Relaxed structures from a DFT study of the reaction O-H* + SiHMe3 → O-SiMe3* + H2 (first ligand exchange) on α-cristobalite SiO2(101) with 4.9 single silanols per nm²

They can include metastable forms, forms that only their symmetry keeps from distorting, and reference structures, such as a clean host or a free molecule. Many lattices were held, and may come from another functional. Learned potentials proposed many of the starting structures, and made any amorphous part.

A slab (3 C, 26 H, 64 O and 33 Si atoms), relaxed in r2SCAN+rVV10 with the first 40 atoms held:
126
Lattice="12.8567 0 0 -2.0524 12.6918 0 0 0 25" pbc="T T F"
H 7.08 2.814 6
H 3.353 5.987 6
H -0.375 9.16 6
H 8.755 12.333 6
H 1.73 0.184 6.474
H 10.859 3.357 6.474
H 7.132 6.53 6.474
H 3.405 9.703 6.474
O 5.86 1.102 7.332
O 2.133 4.275 7.332
O 11.262 7.448 7.332
O 7.535 10.621 7.332
Si 6.589 2.542 7.355
Si 2.862 5.715 7.355
Si -0.866 8.888 7.355
Si 8.264 12.061 7.355
Si 2.254 0.295 7.843
O 9.267 0.518 7.774
Si 11.383 3.467 7.843
O 5.539 3.691 7.774
Si 7.656 6.64 7.843
O 1.812 6.864 7.774
Si 3.929 9.813 7.843
O 10.941 10.037 7.774
O 0 2.816 7.898
O 9.129 5.989 7.898
O 5.402 9.162 7.898
O 1.675 12.335 7.898
Si 5.232 0.017 8.345
O 2.383 1.84 8.29
Si 1.505 3.19 8.345
O 11.512 5.013 8.29
Si 10.634 6.363 8.345
O 7.785 8.186 8.29
Si 6.907 9.536 8.345
O 4.058 11.358 8.29
O 7.806 2.577 8.414
O 4.078 5.75 8.414
O 0.351 8.923 8.414
O 9.481 12.096 8.414
Si 10.776 11.238 8.849
Si 9.107 1.721 8.852
O 10.41 2.677 8.865
Si 5.378 4.892 8.856
O 6.682 5.847 8.866
Si 1.65 8.066 8.856
O 2.954 9.019 8.867
O -0.772 12.188 8.868
O 5.265 0.629 9.837
O 1.538 3.827 9.825
O 10.668 7.006 9.821
O 6.922 10.174 9.826
O 10.534 10.668 10.341
O 8.926 1.158 10.354
O 5.185 4.327 10.359
O 1.441 7.517 10.363
O 0.107 2.12 11.22
O 9.191 5.327 11.201
O 5.47 8.501 11.237
Si 4.608 0.377 11.286
Si 0.87 3.551 11.263
Si 9.983 6.74 11.251
Si 6.252 9.923 11.268
O 1.742 11.664 11.259
O 3.592 1.595 11.601
O -0.168 4.742 11.597
O 8.963 7.943 11.586
O 5.238 11.128 11.615
Si 9.396 1.372 11.891
Si 5.65 4.529 11.899
Si 1.903 7.693 11.907
Si 11.031 10.841 11.87
O -0.357 10.197 12.041
O 10.869 0.761 12.14
O 7.129 3.93 12.142
O 3.383 7.093 12.123
O 9.514 2.938 12.278
O 5.753 6.092 12.295
O -1.686 12.397 12.289
O 5.754 0.382 12.424
Si 12.422 1.107 12.374
O 2.024 3.572 12.396
Si 8.675 4.312 12.365
O 11.137 6.736 12.386
Si 4.925 7.477 12.378
O 1.996 9.246 12.358
O 7.419 9.93 12.389
Si 1.166 10.634 12.368
Si -0.403 5.865 12.743
Si 8.727 9.053 12.743
O 8.339 0.598 12.827
Si 3.35 2.71 12.751
O 4.608 3.725 12.841
O 0.864 6.867 12.836
O 10.001 10.05 12.837
Si 5.053 12.245 12.784
O -0.192 1.817 13.824
O 8.905 5.044 13.809
O 5.102 8.185 13.837
O 1.321 11.424 13.782
H 0.714 1.764 14.164
O 3.009 1.969 14.161
H 9.81 4.998 14.152
O -0.746 5.126 14.155
H 8.654 7.376 14.22
H 6.007 8.231 14.177
O 8.392 8.305 14.151
O 4.944 11.546 14.237
H 3.374 1.081 14.275
H -0.438 4.216 14.256
H 4.707 10.612 14.258
H -1.099 8.603 14.387
H 1.23 10.916 14.607
H -1.304 11.66 14.946
C -1.145 8.423 15.465
H -0.614 7.49 15.677
H 10.658 8.285 15.725
H 1.007 10.013 15.98
C -1.318 11.448 16.018
H 10.489 11.389 16.324
Si -0.429 9.854 16.415
H -0.868 12.3 16.536
C -0.398 9.522 18.249
H 0.139 8.597 18.471
H -1.415 9.42 18.639
H 0.089 10.334 18.796

A slab (3 C, 26 H, 64 O and 33 Si atoms), relaxed in r2SCAN+rVV10 with the first 40 atoms held:
126
Lattice="12.8567 0 0 -2.0524 12.6918 0 0 0 25" pbc="T T F"
H 7.08 2.814 6
H 3.353 5.987 6
H -0.375 9.16 6
H 8.755 12.333 6
H 1.73 0.184 6.474
H 10.859 3.357 6.474
H 7.132 6.53 6.474
H 3.405 9.703 6.474
O 5.86 1.102 7.332
O 2.133 4.275 7.332
O 11.262 7.448 7.332
O 7.535 10.621 7.332
Si 6.589 2.542 7.355
Si 2.862 5.715 7.355
Si -0.866 8.888 7.355
Si 8.264 12.061 7.355
Si 2.254 0.295 7.843
O 9.267 0.518 7.774
Si 11.383 3.467 7.843
O 5.539 3.691 7.774
Si 7.656 6.64 7.843
O 1.812 6.864 7.774
Si 3.929 9.813 7.843
O 10.941 10.037 7.774
O 0 2.816 7.898
O 9.129 5.989 7.898
O 5.402 9.162 7.898
O 1.675 12.335 7.898
Si 5.232 0.017 8.345
O 2.383 1.84 8.29
Si 1.505 3.19 8.345
O 11.512 5.013 8.29
Si 10.634 6.363 8.345
O 7.785 8.186 8.29
Si 6.907 9.536 8.345
O 4.058 11.358 8.29
O 7.806 2.577 8.414
O 4.078 5.75 8.414
O 0.351 8.923 8.414
O 9.481 12.096 8.414
Si 10.775 11.238 8.847
Si 9.109 1.72 8.853
O 10.409 2.679 8.865
Si 5.379 4.893 8.855
O 6.682 5.848 8.865
Si 1.65 8.066 8.854
O 2.954 9.02 8.867
O -0.772 12.187 8.868
O 5.256 0.618 9.844
O 1.528 3.833 9.823
O 10.671 7.013 9.818
O 6.925 10.175 9.825
O 10.52 10.659 10.331
O 8.943 1.15 10.354
O 5.193 4.33 10.36
O 1.448 7.503 10.357
O 0.133 2.12 11.24
O 9.213 5.33 11.203
O 5.471 8.51 11.238
Si 4.62 0.383 11.308
Si 0.876 3.559 11.268
Si 9.993 6.749 11.251
Si 6.262 9.927 11.271
O 1.758 11.671 11.321
O 3.611 1.607 11.628
O -0.169 4.741 11.618
O 8.965 7.944 11.589
O 5.252 11.136 11.619
Si 11.045 10.825 11.85
Si 9.427 1.368 11.887
Si 5.677 4.538 11.895
Si 1.923 7.687 11.894
O -0.345 10.167 11.977
O 10.899 0.755 12.141
O 7.153 3.932 12.13
O 3.4 7.079 12.116
O 9.542 2.936 12.261
O 5.783 6.102 12.287
O 2.021 9.238 12.337
O -1.653 12.379 12.265
O 5.779 0.398 12.433
Si 12.456 1.087 12.381
O 2.046 3.604 12.384
Si 8.701 4.308 12.361
O 11.152 6.759 12.382
Si 4.939 7.477 12.375
O 7.427 9.927 12.392
Si 1.157 10.608 12.386
Si -0.396 5.884 12.746
Si 8.74 9.056 12.748
O 8.369 0.602 12.829
Si 3.367 2.746 12.753
O 4.636 3.743 12.846
O 0.888 6.865 12.833
O 10.016 10.049 12.831
Si 5.078 12.257 12.786
O -0.145 1.759 13.845
O 8.93 5.024 13.81
O 5.102 8.181 13.837
O 1.224 11.27 13.854
H 0.779 1.765 14.14
O 2.999 2.041 14.179
H 9.833 4.967 14.159
O -0.761 5.194 14.177
H 6 8.222 14.194
O 8.416 8.322 14.163
O 4.966 11.563 14.241
H 8.716 7.41 14.266
H 4.724 10.63 14.272
H 3.424 1.198 14.371
H -0.332 4.359 14.393
H 2.528 5.511 14.676
H 0.04 8.496 14.745
H -1.271 9.674 14.912
H 2.701 5.053 15.239
C -0.32 9.343 15.34
Si 0.94 10.709 15.406
H 2.962 9.29 15.475
H -0.608 12.577 15.905
C 2.551 10.093 16.096
H 3.292 10.895 16.154
H -0.522 8.97 16.349
C 0.292 12.162 16.371
H 3.081 0.273 16.471
H 2.414 9.69 17.104
H 0.019 11.852 17.385

A slab (3 C, 26 H, 64 O and 33 Si atoms), relaxed in r2SCAN+rVV10 with the first 40 atoms held:
126
Lattice="12.8567 0 0 -2.0524 12.6918 0 0 0 25" pbc="T T F"
H 7.08 2.814 6
H 3.353 5.987 6
H -0.375 9.16 6
H 8.755 12.333 6
H 1.73 0.184 6.474
H 10.859 3.357 6.474
H 7.132 6.53 6.474
H 3.405 9.703 6.474
O 5.86 1.102 7.332
O 2.133 4.275 7.332
O 11.262 7.448 7.332
O 7.535 10.621 7.332
Si 6.589 2.542 7.355
Si 2.862 5.715 7.355
Si -0.866 8.888 7.355
Si 8.264 12.061 7.355
Si 2.254 0.295 7.843
O 9.267 0.518 7.774
Si 11.383 3.467 7.843
O 5.539 3.691 7.774
Si 7.656 6.64 7.843
O 1.812 6.864 7.774
Si 3.929 9.813 7.843
O 10.941 10.037 7.774
O 0 2.816 7.898
O 9.129 5.989 7.898
O 5.402 9.162 7.898
O 1.675 12.335 7.898
Si 5.232 0.017 8.345
O 2.383 1.84 8.29
Si 1.505 3.19 8.345
O 11.512 5.013 8.29
Si 10.634 6.363 8.345
O 7.785 8.186 8.29
Si 6.907 9.536 8.345
O 4.058 11.358 8.29
O 7.806 2.577 8.414
O 4.078 5.75 8.414
O 0.351 8.923 8.414
O 9.481 12.096 8.414
Si 9.104 1.719 8.853
O 10.408 2.673 8.866
Si 5.379 4.893 8.854
O 6.681 5.848 8.865
Si 1.651 8.065 8.854
O 2.954 9.021 8.866
Si 10.782 11.239 8.853
O -0.773 12.195 8.866
O 5.247 0.657 9.825
O 1.525 3.829 9.825
O 10.653 7.003 9.825
O 6.927 10.176 9.824
O 8.897 1.148 10.351
O 5.187 4.323 10.354
O 1.451 7.491 10.351
O 10.595 10.668 10.354
O 0.042 2.176 11.23
O 9.186 5.338 11.235
O 5.452 8.513 11.226
O 1.727 11.687 11.238
Si 4.565 0.414 11.262
Si 0.84 3.587 11.262
Si 9.973 6.756 11.262
Si 6.239 9.929 11.258
O 3.549 1.624 11.592
O -0.177 4.8 11.585
O 8.955 7.967 11.59
O 5.222 11.14 11.584
Si 9.365 1.353 11.889
Si 5.646 4.534 11.895
Si 1.915 7.698 11.891
Si 11.049 10.888 11.894
O 10.837 0.743 12.125
O 3.39 7.096 12.137
O 7.118 3.929 12.152
O -0.338 10.285 12.169
O 9.485 2.918 12.273
O 5.763 6.101 12.276
O 2.028 9.264 12.269
O -1.695 12.455 12.27
O 5.724 0.433 12.393
Si 12.378 1.14 12.372
O 1.993 3.601 12.397
Si 8.667 4.305 12.383
O 11.129 6.778 12.396
Si 4.934 7.482 12.374
O 7.392 9.945 12.395
Si 1.215 10.653 12.385
Si 3.32 2.742 12.748
Si -0.406 5.91 12.746
Si 8.721 9.088 12.738
Si 4.991 12.255 12.74
O 8.315 0.56 12.833
O 4.587 3.746 12.83
O 0.867 6.903 12.833
O 9.982 10.098 12.823
O -0.272 1.848 13.827
O 8.905 5.002 13.838
O 5.159 8.189 13.828
O 1.473 11.34 13.842
O 4.636 11.519 14.149
O 2.99 2.017 14.167
H 9.811 4.953 14.178
O -0.755 5.165 14.152
H 6.054 8.12 14.188
O 8.392 8.368 14.162
H 2.387 11.301 14.165
H 3.388 1.155 14.333
H 0.581 1.69 14.255
H -0.402 4.275 14.28
H 8.776 7.498 14.325
H 5.001 10.638 14.297
H 11.447 8.615 14.516
H 0.258 8.924 15
H 10.453 11.566 15.018
H -0.672 11.906 15.177
C -0.739 8.68 15.379
C -1.573 11.624 15.729
H -0.684 7.69 15.843
H -1.803 12.418 16.446
H 9.135 9.324 16.612
Si -1.337 9.977 16.587
C 9.912 9.436 17.374
H -0.305 10.14 17.653
H 10.02 8.475 17.886
H 9.559 10.165 18.108

A slab (3 C, 26 H, 64 O and 33 Si atoms), relaxed in r2SCAN+rVV10 with the first 40 atoms held:
126
Lattice="12.8567 0 0 -2.0524 12.6918 0 0 0 25" pbc="T T F"
H 7.08 2.814 6
H 3.353 5.987 6
H -0.375 9.16 6
H 8.755 12.333 6
H 1.73 0.184 6.474
H 10.859 3.357 6.474
H 7.132 6.53 6.474
H 3.405 9.703 6.474
O 5.86 1.102 7.332
O 2.133 4.275 7.332
O 11.262 7.448 7.332
O 7.535 10.621 7.332
Si 6.589 2.542 7.355
Si 2.862 5.715 7.355
Si -0.866 8.888 7.355
Si 8.264 12.061 7.355
Si 2.254 0.295 7.843
O 9.267 0.518 7.774
Si 11.383 3.467 7.843
O 5.539 3.691 7.774
Si 7.656 6.64 7.843
O 1.812 6.864 7.774
Si 3.929 9.813 7.843
O 10.941 10.037 7.774
O 0 2.816 7.898
O 9.129 5.989 7.898
O 5.402 9.162 7.898
O 1.675 12.335 7.898
Si 5.232 0.017 8.345
O 2.383 1.84 8.29
Si 1.505 3.19 8.345
O 11.512 5.013 8.29
Si 10.634 6.363 8.345
O 7.785 8.186 8.29
Si 6.907 9.536 8.345
O 4.058 11.358 8.29
O 7.806 2.577 8.414
O 4.078 5.75 8.414
O 0.351 8.923 8.414
O 9.481 12.096 8.414
Si 9.106 1.72 8.853
O 10.409 2.675 8.865
Si 5.378 4.891 8.853
O 6.68 5.848 8.865
Si 1.65 8.065 8.853
O 2.954 9.019 8.866
Si 10.782 11.239 8.854
O -0.773 12.195 8.866
O 5.25 0.668 9.818
O 1.527 3.833 9.823
O 10.662 7.01 9.82
O 6.905 10.163 9.835
O 5.185 4.307 10.347
O 1.441 7.487 10.347
O 8.918 1.155 10.357
O 10.597 10.669 10.355
O 0.067 2.166 11.232
O 9.174 5.352 11.212
O 1.754 11.683 11.231
Si 4.572 0.419 11.254
Si 0.847 3.587 11.259
Si 9.971 6.763 11.251
O 5.452 8.534 11.303
Si 6.25 9.943 11.294
O 3.539 1.618 11.581
O -0.177 4.793 11.584
O 8.955 7.974 11.575
O 5.256 11.171 11.636
Si 9.389 1.383 11.891
Si 5.649 4.524 11.886
Si 1.917 7.689 11.884
Si 11.068 10.878 11.893
O 7.124 3.921 12.142
O 3.382 7.06 12.114
O -0.314 10.282 12.148
O 10.855 0.768 12.155
O 9.511 2.95 12.263
O 5.765 6.09 12.252
O 2.047 9.255 12.26
O -1.687 12.443 12.28
O 5.734 0.466 12.376
Si 12.405 1.139 12.383
O 2.002 3.611 12.393
Si 8.667 4.323 12.365
O 11.122 6.773 12.389
Si 4.917 7.459 12.403
O 7.427 9.957 12.408
Si 1.239 10.646 12.377
Si 3.321 2.737 12.736
Si -0.411 5.91 12.738
Si 8.746 9.081 12.743
O 8.333 0.613 12.846
O 4.596 3.729 12.827
O 0.856 6.911 12.83
O 10.019 10.077 12.829
Si 5.003 12.311 12.763
O -0.212 1.842 13.837
O 8.899 5.036 13.816
O 1.488 11.338 13.833
O 5.062 8.074 13.896
O 2.969 2.005 14.149
O -0.764 5.174 14.149
H 0.698 1.8 14.167
H 9.807 4.994 14.153
H 8.7 7.403 14.223
H 5.953 8.214 14.24
O 8.456 8.336 14.161
H 2.396 11.287 14.167
O 4.615 11.663 14.199
H 3.35 1.132 14.304
H -0.407 4.288 14.288
H 5.224 11.032 14.619
H 8.097 12.509 14.783
H 9.268 11.206 15.027
H 6.416 10.135 15.399
C 8.543 11.849 15.533
H 9.094 12.478 16.24
Si 7.242 10.859 16.429
H 7.676 0.03 16.708
H 8.639 8.895 16.966
C 6.084 11.983 17.369
C 7.99 9.563 17.538
H 5.281 11.42 17.853
H 7.22 8.956 18.023
H 6.628 12.525 18.149
H 8.592 10.028 18.325

A slab (3 C, 26 H, 64 O and 33 Si atoms), relaxed in r2SCAN+rVV10 with the first 40 atoms held:
126
Lattice="12.8567 0 0 -2.0524 12.6918 0 0 0 25" pbc="T T F"
H 7.08 2.814 6
H 3.353 5.987 6
H -0.375 9.16 6
H 8.755 12.333 6
H 1.73 0.184 6.474
H 10.859 3.357 6.474
H 7.132 6.53 6.474
H 3.405 9.703 6.474
O 5.86 1.102 7.332
O 2.133 4.275 7.332
O 11.262 7.448 7.332
O 7.535 10.621 7.332
Si 6.589 2.542 7.355
Si 2.862 5.715 7.355
Si -0.866 8.888 7.355
Si 8.264 12.061 7.355
Si 2.254 0.295 7.843
O 9.267 0.518 7.774
Si 11.383 3.467 7.843
O 5.539 3.691 7.774
Si 7.656 6.64 7.843
O 1.812 6.864 7.774
Si 3.929 9.813 7.843
O 10.941 10.037 7.774
O 0 2.816 7.898
O 9.129 5.989 7.898
O 5.402 9.162 7.898
O 1.675 12.335 7.898
Si 5.232 0.017 8.345
O 2.383 1.84 8.29
Si 1.505 3.19 8.345
O 11.512 5.013 8.29
Si 10.634 6.363 8.345
O 7.785 8.186 8.29
Si 6.907 9.536 8.345
O 4.058 11.358 8.29
O 7.806 2.577 8.414
O 4.078 5.75 8.414
O 0.351 8.923 8.414
O 9.481 12.096 8.414
Si 9.105 1.719 8.854
O 10.408 2.675 8.866
Si 5.378 4.893 8.854
O 6.681 5.848 8.865
Si 1.652 8.065 8.854
O 2.953 9.022 8.866
Si 10.78 11.239 8.852
O -0.773 12.194 8.866
O 5.252 0.66 9.824
O 1.526 3.832 9.823
O 10.647 7.002 9.827
O 6.926 10.178 9.823
O 8.91 1.143 10.352
O 5.183 4.324 10.355
O 1.463 7.485 10.351
O 10.58 10.671 10.352
O 0.041 2.182 11.23
O 9.168 5.356 11.245
O 5.447 8.525 11.233
O 1.703 11.715 11.23
Si 4.564 0.428 11.26
Si 0.835 3.595 11.256
Si 9.964 6.768 11.266
Si 6.237 9.941 11.258
O 3.556 1.649 11.579
O -0.179 4.811 11.573
O 8.957 7.987 11.595
O 5.22 11.154 11.577
Si 9.365 1.36 11.893
Si 5.64 4.543 11.895
Si 1.918 7.717 11.891
Si 11.041 10.892 11.889
O -0.347 10.28 12.146
O 10.839 0.759 12.154
O 7.109 3.932 12.157
O 3.388 7.116 12.165
O 2.031 9.292 12.229
O 9.481 2.929 12.261
O 5.759 6.109 12.268
O -1.694 12.458 12.263
O 5.716 0.436 12.396
Si 12.385 1.147 12.377
O 1.986 3.615 12.396
Si 8.657 4.311 12.385
O 11.12 6.782 12.399
Si 4.937 7.494 12.385
O 7.391 9.962 12.393
Si 1.201 10.666 12.368
Si 3.314 2.756 12.739
Si -0.407 5.922 12.733
Si 8.718 9.107 12.745
Si 4.987 12.261 12.741
O 8.306 0.574 12.832
O 4.577 3.763 12.836
O 0.856 6.928 12.825
O 9.983 10.112 12.834
O -0.232 1.846 13.832
O 8.898 4.99 13.848
O 5.187 8.191 13.838
O 1.431 11.358 13.829
O 2.967 2.015 14.148
O -0.737 5.179 14.146
O 4.651 11.516 14.149
H 0.675 1.793 14.171
H 9.803 4.937 14.186
H 6.095 8.142 14.173
O 8.366 8.388 14.163
H 2.314 11.241 14.208
H 3.352 1.144 14.3
H -0.379 4.292 14.276
H 4.986 10.618 14.27
H 8.807 7.556 14.368
H -0.857 9.368 14.749
H 2.02 8.663 14.975
H -0.962 7.64 15.116
C -0.687 8.616 15.525
Si 1.084 8.615 16.134
H -1.371 8.831 16.353
H 1.285 6.169 16.462
H 1.134 11.041 16.649
C 1.434 7.05 17.093
C 1.391 10.127 17.192
H 2.464 7.028 17.461
H 2.438 10.201 17.502
H 0.767 6.957 17.955
H 0.778 10.097 18.098

A slab (3 C, 26 H, 64 O and 33 Si atoms), relaxed in r2SCAN+rVV10 with the first 40 atoms held:
126
Lattice="12.8567 0 0 -2.0524 12.6918 0 0 0 25" pbc="T T F"
H 7.08 2.814 6
H 3.353 5.987 6
H -0.375 9.16 6
H 8.755 12.333 6
H 1.73 0.184 6.474
H 10.859 3.357 6.474
H 7.132 6.53 6.474
H 3.405 9.703 6.474
O 5.86 1.102 7.332
O 2.133 4.275 7.332
O 11.262 7.448 7.332
O 7.535 10.621 7.332
Si 6.589 2.542 7.355
Si 2.862 5.715 7.355
Si -0.866 8.888 7.355
Si 8.264 12.061 7.355
Si 2.254 0.294 7.843
O 9.266 0.518 7.774
Si 11.383 3.467 7.843
O 5.539 3.691 7.774
Si 7.656 6.64 7.843
O 1.812 6.864 7.774
Si 3.929 9.813 7.843
O 10.942 10.037 7.774
O 0 2.816 7.898
O 9.129 5.989 7.898
O 5.402 9.162 7.898
O 1.675 12.335 7.898
Si 5.232 0.017 8.345
O 2.383 1.84 8.29
Si 1.505 3.19 8.345
O 11.512 5.013 8.29
Si 10.634 6.363 8.345
O 7.785 8.186 8.29
Si 6.907 9.536 8.345
O 4.058 11.358 8.29
O 7.806 2.577 8.414
O 4.078 5.75 8.414
O 0.351 8.923 8.414
O 9.48 12.096 8.414
Si 9.106 1.721 8.853
O 10.409 2.675 8.866
Si 5.378 4.892 8.853
O 6.68 5.849 8.866
Si 1.65 8.065 8.853
O 2.954 9.02 8.867
Si 10.782 11.239 8.854
O -0.774 12.196 8.867
O 5.25 0.665 9.82
O 1.525 3.833 9.824
O 10.663 7.013 9.819
O 6.906 10.167 9.834
O 5.188 4.308 10.348
O 1.443 7.483 10.346
O 8.92 1.156 10.357
O 10.598 10.665 10.354
O 0.064 2.174 11.242
O 9.174 5.358 11.211
Si 9.969 6.77 11.248
O 1.739 11.696 11.24
Si 4.569 0.426 11.258
Si 0.845 3.595 11.262
O 5.445 8.543 11.296
Si 6.247 9.951 11.29
O 3.547 1.635 11.582
O -0.176 4.804 11.587
O 8.952 7.982 11.568
O 5.256 11.181 11.631
Si 9.39 1.388 11.89
Si 5.652 4.533 11.886
Si 1.919 7.694 11.881
Si 11.066 10.877 11.892
O 7.126 3.929 12.148
O 3.383 7.064 12.118
O 10.855 0.772 12.159
O 5.77 6.101 12.244
O 2.05 9.261 12.244
O -0.317 10.278 12.154
O 9.513 2.956 12.258
O -1.688 12.443 12.272
O 5.728 0.464 12.385
Si 12.406 1.139 12.388
O 2.002 3.622 12.394
Si 8.67 4.328 12.365
O 11.119 6.784 12.387
Si 4.919 7.467 12.399
O 7.422 9.962 12.407
Si 1.235 10.647 12.379
Si 3.324 2.753 12.737
Si -0.413 5.923 12.737
Si 8.741 9.084 12.739
O 8.329 0.624 12.844
O 4.598 3.746 12.83
O 0.855 6.923 12.831
O 10.014 10.08 12.83
Si 5.005 12.316 12.764
O -0.207 1.827 13.847
O 8.908 5.04 13.816
O 1.487 11.321 13.842
O 5.07 8.084 13.89
H 9.818 5 14.148
H 0.707 1.792 14.168
O 2.969 2.025 14.152
O -0.774 5.196 14.151
H 8.702 7.406 14.221
H 5.963 8.217 14.233
O 8.446 8.335 14.154
H 2.397 11.27 14.171
O 4.631 11.663 14.202
H 3.383 1.173 14.332
H -0.379 4.333 14.323
H 5.243 11.033 14.616
H 7.978 12.598 14.799
H 9.201 11.326 14.91
H 6.434 10.129 15.447
C 8.496 11.927 15.49
H 9.079 12.549 16.177
Si 7.29 10.87 16.44
H 5.602 12.643 16.834
H 8.8 8.963 16.865
C 8.16 9.594 17.484
C 6.146 11.933 17.463
H 7.45 8.949 18.009
H 5.409 11.329 18
H 8.788 10.079 18.238
H 6.71 12.507 18.204

A slab (3 C, 24 H, 64 O and 33 Si atoms), relaxed in r2SCAN+rVV10 with the first 40 atoms held:
124
Lattice="12.8567 0 0 -2.0524 12.6918 0 0 0 25" pbc="T T F"
H 7.08 2.814 6
H 3.353 5.987 6
H -0.375 9.16 6
H 8.755 12.333 6
H 1.73 0.184 6.474
H 10.859 3.357 6.474
H 7.132 6.53 6.474
H 3.405 9.703 6.474
O 5.86 1.102 7.332
O 2.133 4.275 7.332
O 11.262 7.448 7.332
O 7.535 10.621 7.332
Si 6.589 2.542 7.355
Si 2.862 5.715 7.355
Si -0.866 8.888 7.355
Si 8.264 12.061 7.355
Si 2.254 0.295 7.843
O 9.267 0.518 7.774
Si 11.383 3.467 7.843
O 5.539 3.691 7.774
Si 7.656 6.64 7.843
O 1.812 6.864 7.774
Si 3.929 9.813 7.843
O 10.941 10.037 7.774
O 0 2.816 7.898
O 9.129 5.989 7.898
O 5.402 9.162 7.898
O 1.675 12.335 7.898
Si 5.232 0.017 8.345
O 2.383 1.84 8.29
Si 1.505 3.19 8.345
O 11.512 5.013 8.29
Si 10.634 6.363 8.345
O 7.785 8.186 8.29
Si 6.907 9.536 8.345
O 4.058 11.358 8.29
O 7.806 2.577 8.414
O 4.078 5.75 8.414
O 0.351 8.923 8.414
O 9.481 12.096 8.414
Si 10.775 11.238 8.848
Si 9.109 1.72 8.853
O 10.409 2.678 8.864
Si 5.379 4.893 8.854
O 6.681 5.848 8.865
Si 1.65 8.066 8.854
O 2.954 9.02 8.867
O -0.772 12.187 8.868
O 5.252 0.615 9.846
O 1.534 3.834 9.822
O 10.672 7.013 9.818
O 6.925 10.177 9.824
O 10.519 10.664 10.335
O 8.941 1.152 10.355
O 5.192 4.328 10.358
O 1.446 7.499 10.355
O 0.14 2.113 11.231
O 9.211 5.332 11.201
O 5.469 8.516 11.239
Si 4.621 0.383 11.312
Si 0.877 3.556 11.264
Si 9.994 6.748 11.251
Si 6.262 9.931 11.271
O 1.76 11.671 11.336
O 3.612 1.609 11.63
O -0.175 4.733 11.607
O 8.968 7.945 11.59
O 5.254 11.141 11.62
Si 9.426 1.372 11.887
Si 5.676 4.54 11.892
Si 1.921 7.678 11.893
Si 11.045 10.827 11.854
O -0.346 10.169 11.978
O 10.899 0.76 12.137
O 7.15 3.931 12.13
O 3.401 7.076 12.108
O 9.541 2.94 12.262
O 5.786 6.105 12.279
O 2.016 9.23 12.336
O -1.657 12.38 12.276
O 5.783 0.405 12.435
Si 12.455 1.091 12.377
O 2.043 3.604 12.385
Si 8.698 4.311 12.359
O 11.153 6.753 12.382
Si 4.938 7.477 12.372
O 7.429 9.931 12.39
Si 1.157 10.602 12.393
Si -0.397 5.871 12.741
Si 8.739 9.056 12.748
O 8.371 0.605 12.832
Si 3.366 2.749 12.753
O 4.632 3.75 12.844
O 0.887 6.851 12.829
O 10.017 10.049 12.836
Si 5.08 12.26 12.788
O -0.151 1.781 13.835
O 8.925 5.029 13.808
O 5.102 8.177 13.836
O 1.222 11.252 13.867
H 0.769 1.775 14.141
O 2.998 2.051 14.181
H 9.828 4.977 14.157
O -0.759 5.164 14.165
H 6 8.207 14.195
O 8.41 8.32 14.161
O 4.964 11.566 14.243
H -0.394 4.286 14.329
H 8.702 7.404 14.259
H 4.742 10.629 14.274
H 3.447 1.226 14.394
H 0.105 8.45 14.743
H -1.245 9.585 14.892
C -0.29 9.284 15.332
Si 0.925 10.69 15.415
H 2.979 9.321 15.548
H -0.692 12.507 15.862
C 2.539 10.13 16.143
H 3.26 10.951 16.187
H -0.493 8.904 16.339
C 0.207 12.125 16.356
H 2.966 0.262 16.471
H 2.399 9.75 17.159
H -0.084 11.813 17.364
